Q: What does r2SCAN meta-GGA give for InCuTiCl6 (P312) (-1.5% biaxial strain in the (0001) plane)?
A: The strain energy is 1.435 meV/atom and the ⟨σ_∥⟩ (tension positive) is -0.574 GPa.

Task: estimate the MACE-MPA-0 (machine-learned potential) result for Pt₂Rh₃Co₃ (Pmm2).
Answer: lowest zone-center optical phonon frequency (negative if imaginary) 92.09 cm-1

Q: What does DFT (PBEsol) give for V₂HfC₂ (R-3m) (+3% axial strain along [11-20] at fixed cross-section)?
A: The mean density of states in a window of roughly ±0.2 eV centred on E_F is 0.459 states/eV per atom, the strain energy is 12.61 meV/atom and the uniaxial stress (tension positive) is 11.63 GPa.

Q: What does HSEsol give for CdLiBN₂ (I-4m2)?
A: The elastic-constant Debye temperature T_D is 333.9 K.

Q: What does PET-OMat-S (machine-learned potential) give for Cr₄ScC₄ (I4/m) (uniaxial strain ε = +0.5% along [110])?
A: The volume per atom is 10.3 Å³ per atom.

Task: estimate the SevenNet-l3i5 (machine-learned potential) result for Pb₃CdSSe₃ (Immm) (ordering with Imm2 symmetry, 42% of pairs unlike).
Answer: Hill-averaged shear modulus G_H 17.41 GPa, VRH-averaged elastic modulus E 44.85 GPa, highest Γ-point phonon frequency of the simulation cell 193.2 cm-1, total energy with respect to the Amm2-ordered phase 1.897 meV/atom, Voigt-Reuss-Hill Poisson ratio ν_VRH 0.288 and v_L (polycrystal) 2.799 km/s

Task: estimate the r2SCAN meta-GGA result for Ge4S3Te (Amm2) (remark: doubtful: the gap is so narrow that the bands may be inverted).
Answer: harmonic mean of the directional hole effective masses 0.222 m₀

Task: estimate the HSEsol result for InGaSe2Te (Cm).
Answer: calculated electronic band gap 0.00 eV

Task: estimate the HSE06 hybrid DFT result for PtPdLa₂Ge₂N₂ (P-4m2).
Answer: calculated electronic band gap 0.00 eV

Task: estimate the DFT (PBEsol) result for Mo₂NbO₆ (P4₂/mnm).
Answer: formation energy -2.22 eV/atom

Q: What does SOGGA give for Ti₂Hf₄SiGe₃ (Amm2) (uniaxial strain ε = +2.4% along [100])?
A: The volume per atom is 17.4 Å³ per atom.

Q: What does r2SCAN meta-GGA give for ScCr5 (C2/m) (on the lattice of ScMo5) (remark: doubtful)?
A: The net spin moment is 0.62 μB per atom.

Task: estimate the r2SCAN meta-GGA result for cubic perovskite sodium niobate (remark: doubtful).
Answer: electron band mass 0.42 m₀

Q: What does r2SCAN+rVV10 give for WMoSeTe3 (P-6m2)?
A: The formation energy is -0.30 eV/atom.

Q: What does MACE-MPA-0 (machine-learned potential) give for SnZr₃TaO₁₀ (R3m) (remark: without LO-TO splitting)?
A: The highest optical phonon frequency at Γ is 673 cm-1.

Task: estimate the HISS+SOC result for Ni₃PtZr₂Si₄ (P-4m2).
Answer: mean density of states in a window of roughly ±0.2 eV centred on E_F 0.254 states/eV per atom

Task: estimate the DFT (PBEsol) result for AuLaO₂ (Pnnm).
Answer: calculated direct band gap 2.138 eV

Task: estimate the PET-OMat-S (machine-learned potential) result for Mn₂SrTe₃ (P-3m1) (remark: not the ground state).
Answer: Hill-averaged shear modulus G_H 21.16 GPa, VRH-averaged elastic modulus E 54.17 GPa, elastic tensor component C11 66.66 GPa, elastic tensor component C12 27.14 GPa, elastic tensor component C13 27.64 GPa and elastic tensor component C33 71.00 GPa

Q: What does HSE06 hybrid DFT give for Sc₂BaSe₄O₁₂ (P-1)?
A: The calculated direct band gap is 5.732 eV.

Q: What does HSE06 hybrid DFT give for MnZr₂ (I4/mmm) (remark: doubtful: it includes the strain energy of another functional's geometry)?
A: The formation energy is 0.46 eV/atom.

Task: estimate the r2SCAN meta-GGA result for NiIrSr (Imma).
Answer: bulk modulus B_0 122 GPa

Task: estimate the HSE06 hybrid DFT result for La3Ni2N6 (I4/mmm).
Answer: mean density of states in a window of roughly ±0.4 eV centred on E_F 0.261 states/eV per atom

Q: What does MACE-MPA-0 (machine-learned potential) give for Ga₃Al₃Mg₂Fe (P-62m)?
A: The formation energy is -0.05 eV/atom.

Task: estimate the MACE-MPA-0 (machine-learned potential) result for SnCd₂Pb₂Se₅ (C2/m).
Answer: formation energy -0.50 eV/atom

Task: estimate the DFT-LDA result for Sn₃GaIn₂Ag₂ (C222) ((100) biaxial strain, ε = +1%) (remark: doubtful).
Answer: mean density of states in a window of roughly ±0.2 eV centred on E_F 0.340 states/eV per atom

Task: estimate the B1WC result for C8H12P4 (P-1) (at 3 GPa).
Answer: calculated direct band gap 2.840 eV

Q: What does HSEsol give for Y2MnS4 (Fd-3m) (+3% uniaxial strain along [001])?
A: The calculated electronic band gap is 1.84 eV.

Task: estimate the r2SCAN meta-GGA result for FePd3Pt5 (Imm2) (spins ferromagnetic).
Answer: cell length a 3.891 Å, unit-cell parameter b 8.299 Å, c-axis lattice parameter 8.280 Å, ρ_calc 16.78 g/cm³ and average distance from each atom to its closest neighbor 2.713 Å

Q: What does DFT (PBEsol) give for AlFeCuTi (F-43m)?
A: The lowest zone-center optical phonon frequency (negative if imaginary) is 171.1 cm-1.

Task: estimate the DFT-LDA result for Ti₂MgHfAs₂ (I4mm) (remark: doubtful: it includes the strain energy of another functional's geometry).
Answer: formation energy -0.71 eV/atom

Task: estimate the r2SCAN meta-GGA result for Sc2Ge3 (Immm).
Answer: mean density of states in a window of roughly ±0.2 eV centred on E_F 0.417 states/eV per atom

Task: estimate the GAM result for TiZrHfSe₆ (Cm) (remark: doubtful: the gap is so narrow that the bands may be crossed or inverted).
Answer: calculated electronic band gap 0.02 eV